Calculated properties

Task: estimate the r2SCAN result for YBeF5 (C2/c).
Answer: average QTAIM charge of Y 2.44 e, average QTAIM charge of Be 1.79 e and average QTAIM charge of F -0.84 e

Q: What does r2SCAN give for YMg4Cu2 (Cmmm)?
A: The average QTAIM charge of Y is 1.67 e, the average QTAIM charge of Mg is 0.91 e and the average QTAIM charge of Cu is -2.65 e.

Q: What does r2SCAN give for CuIn5S8 (F-43m)?
A: The average QTAIM charge of Cu is 0.59 e, the average QTAIM charge of In is 1.43 e and the average QTAIM charge of S is -0.97 e.

Task: estimate the r2SCAN+rVV10 result for NaEu(C2O4)(SO3)·3H2O (P-1).
Answer: average QTAIM charge of Na 0.89 e, average QTAIM charge of Eu 2.20 e, average QTAIM charge of H 0.63 e, average QTAIM charge of C 1.75 e, average QTAIM charge of S 2.64 e and average QTAIM charge of O -1.30 e

Task: estimate the r2SCAN result for K2ThSi3O9 (P6_3/m).
Answer: average QTAIM charge of K 0.89 e, average QTAIM charge of Th 2.88 e, average QTAIM charge of Si 3.32 e and average QTAIM charge of O -1.63 e

Task: estimate the r2SCAN result for Mn3B4 (Immm).
Answer: average QTAIM charge of Mn 0.81 e and average QTAIM charge of B -0.61 e

Q: What does r2SCAN give for Lu2O2(CO3) (Cmcm)?
A: The average QTAIM charge of Lu is 2.24 e, the average QTAIM charge of C is 2.39 e and the average QTAIM charge of O is -1.37 e.

Q: What does r2SCAN give for RbCo2Se3 (Cmcm)?
A: The average QTAIM charge of Rb is 0.84 e, the average QTAIM charge of Co is 0.65 e and the average QTAIM charge of Se is -0.71 e.

Q: What does r2SCAN give for TaNb2AlB8 (P6/mmm)?
A: The average QTAIM charge of Ta is 1.54 e, the average QTAIM charge of Nb is 1.36 e, the average QTAIM charge of Al is 2.34 e and the average QTAIM charge of B is -0.82 e.

Q: What does r2SCAN give for MgRuPtSn (Pmmm)?
A: The average QTAIM charge of Mg is 1.63 e, the average QTAIM charge of Ru is -0.80 e, the average QTAIM charge of Pt is -1.42 e and the average QTAIM charge of Sn is 0.59 e.

Q: What does r2SCAN+U give for reppiaite (Mn5V2O8(OH)4)?
A: The average QTAIM charge of Mn is 1.59 e, the average QTAIM charge of V is 2.27 e, the average QTAIM charge of O is -1.24 e and the average QTAIM charge of H is 0.60 e.

Task: estimate the r2SCAN result for Ti5Bi4 (I4/m).
Answer: average QTAIM charge of Ti 0.96 e and average QTAIM charge of Bi -1.20 e